amorphous HfO2 with 6.7 OH per nm², reaction HfCl4 → HfCl3* + Cl* at a full inhibitor layer of butanoic acid (bound by nPrCOOH + OH* → C4H7O2* + H2O; 5.0 per nm²), 1.19 nm² cell, gas at 10 Pa | transition-state theory on HSE06-D3(BJ)//r²SCAN+rVV10 (remark: not checked against measurements; from a constrained structure, not a true saddle; in the adsorbed product the ligand only bridges to the surface; one patch of a glass that a learned potential made; other bonds change too; the inhibitors move aside, over an unknown barrier; the product can fall back, so it assumes a further step that takes 1 s; the top may be a constrained point on the way into the layer; the top of the way in, as none of the reaction's own was located; with estimated vibrations) | log10 of the site-normalized net reaction rate in s⁻¹ at 150 °C, with competing channels neglected: -9.6 | log10 of the site-normalized net reaction rate in s⁻¹ at 250 °C, with competing channels neglected: -8.0 | log10 of the site-normalized net reaction rate in s⁻¹ at 350 °C, with competing channels neglected: -7.6
methylated amorphous SiO2 with 2.8 × 10¹⁴ Si-CH3/cm² and 1.4 × 10¹⁴ OH/cm² (SiOCH model), reaction O-[C3H9Si]* + Mn(iPr-amd)2 → O-Mn(iPr-amd)* + [C3H9Si]iPr-amd (Mn(iPr-amd)2 = bis(N,N'-diisopropylacetamidinato)manganese) at a full inhibitor layer of (dimethylamino)trimethylsilane (bound by SiMe3(NMe2) + H* → SiC3H9* + C2H7N; 0.7 per nm²), 1.45 nm² surface unit cell, gas-phase pressure of 10 Pa | transition-state theory on optB88-vdW//r²SCAN+rVV10 (remark: not checked against measurements; one patch of a glass that a learned potential made; the slab may have a lower form; with estimated vibrations) | log10 of the site-normalized net reaction rate in s⁻¹ at 150 °C, with competing channels neglected: -18.1 | log10 of the site-normalized net reaction rate in s⁻¹ at 250 °C, with competing channels neglected: -15.8 | log10 of the site-normalized net reaction rate in s⁻¹ at 350 °C, with competing channels neglected: -14.3